First-principles data

Crystal, Space group, Method, Result
LaCoSi2, Cmcm, DFT (r2SCAN), La-5d N(EF) per eV per La atom 0.45; La-4f N(EF) per eV per La atom 0.066; Co-3d N(EF) per eV per Co atom 0.77; Si-3p N(EF) per eV per Si atom 0.23
Zr3RhPtAuZn3, P-6, DFT (r2SCAN), Zr-4d N(EF) per eV per Zr atom 0.80; Rh-4d N(EF) per eV per Rh atom 0.21; Pt-5d N(EF) per eV per Pt atom 0.16; Au-5d N(EF) per eV per Au atom 0.060; Zn-3d N(EF) per eV per Zn atom 0.007
Hf2Ti3Bi2, C2/m, DFT (r2SCAN), Hf-5d N(EF) per eV per Hf atom 0.41; Ti-3d N(EF) per eV per Ti atom 0.78; Bi-6s N(EF) per eV per Bi atom 0.012; Bi-6p N(EF) per eV per Bi atom 0.076
K3Au5Tl, Imma, DFT (r2SCAN), Au-5d N(EF) per eV per Au atom 0.074; Tl-6s N(EF) per eV per Tl atom 0.061; Tl-6p N(EF) per eV per Tl atom 0.44
SrCa3Ga2, Pmc21, DFT (r2SCAN), Sr-4d N(EF) per eV per Sr atom 0.57; Ca-3d N(EF) per eV per Ca atom 0.44; Ga-4s N(EF) per eV per Ga atom 0.007; Ga-4p N(EF) per eV per Ga atom 1.24
Ba6Zn2Ga, Immm, DFT (r2SCAN), Ba-5d N(EF) per eV per Ba atom 0.78; Zn-3d N(EF) per eV per Zn atom 0.005; Ga-4s N(EF) per eV per Ga atom 0.036; Ga-4p N(EF) per eV per Ga atom 1.16
MnNiRh2, I-4m2, DFT (r2SCAN), Mn-3d N(EF) per eV per Mn atom 0.39; Ni-3d N(EF) per eV per Ni atom 0.99; Rh-4d N(EF) per eV per Rh atom 1.08
V4Ru5Pd, P4/mmm, DFT (r2SCAN), V-3d N(EF) per eV per V atom 0.99; Ru-4d N(EF) per eV per Ru atom 0.56; Pd-4d N(EF) per eV per Pd atom 0.63
LaMn2C3, Cmcm, DFT (r2SCAN), La-5d N(EF) per eV per La atom 0.27; La-4f N(EF) per eV per La atom 0.049; Mn-3d N(EF) per eV per Mn atom 0.44; C-2p N(EF) per eV per C atom 0.065
BaPdAsO6, P312, DFT (r2SCAN), Ba-5d N(EF) per eV per Ba atom 0.018; Pd-4d N(EF) per eV per Pd atom 0.55; As-4s N(EF) per eV per As atom 0.003; As-4p N(EF) per eV per As atom 0.009; O-2p N(EF) per eV per O atom 0.26
W5Ge3, I4/mcm, DFT (r2SCAN), W-5d N(EF) per eV per W atom 0.70; Ge-4s N(EF) per eV per Ge atom 0.010; Ge-4p N(EF) per eV per Ge atom 0.077
Sr4CuSn8, Pmm2, DFT (r2SCAN), Sr-4d N(EF) per eV per Sr atom 0.42; Cu-3d N(EF) per eV per Cu atom 0.099; Sn-5s N(EF) per eV per Sn atom 0.035; Sn-5p N(EF) per eV per Sn atom 0.55
Na2B29, Imm2, DFT (r2SCAN), B-2p N(EF) per eV per B atom 0.10
Ho2RhSi3, P63/mmc, DFT (r2SCAN), Ho-5d N(EF) per eV per Ho atom 0.33; Rh-4d N(EF) per eV per Rh atom 0.27; Si-3p N(EF) per eV per Si atom 0.15
La2NiIn10, I4/mmm, DFT (r2SCAN), La-5d N(EF) per eV per La atom 0.31; La-4f N(EF) per eV per La atom 0.14; Ni-3d N(EF) per eV per Ni atom 0.36; In-5s N(EF) per eV per In atom 0.060; In-5p N(EF) per eV per In atom 0.14
Ra2EuB6O12, R-3, DFT (r2SCAN), Ra-6d N(EF) per eV per Ra atom 0.002; Eu-5d N(EF) per eV per Eu atom 0.001; Eu-4f N(EF) per eV per Eu atom 0.94; B-2p N(EF) per eV per B atom 0.001; O-2p N(EF) per eV per O atom 0.001